Ga3NSb2 (Imm2) by DFT-PBE => mean atomic volume 22.6 Å3/atom
Pb5Bi (R32) by DFT-PBEsol => mean atomic volume 29.8 Å3/atom